## scheelite-type BaWO4 (I41/a), started as C2/c
Hartree-Fock results
remark: doubtful: it includes the strain energy of another functional's geometry
energy relative to the I41/a phase: -0.190 meV per atom

## strontium tungsten oxide (P2/c, monoclinic)
r2SCAN results
remark: doubtful: it includes the strain energy of another functional's geometry
energy relative to the I41/a phase: 60.05 meV per atom

## scandium orthovanadate (Cmcm, orthorhombic)
LDA results
energy relative to the I41/a phase: 34.74 meV per atom

## scheelite-type lead(II) tungstate (I4_1/a, tetragonal), input structure in space group C2/c
PET-MAD-S 1.6 (machine-learned potential) results
energy relative to the I41/a phase: 0.000 meV per atom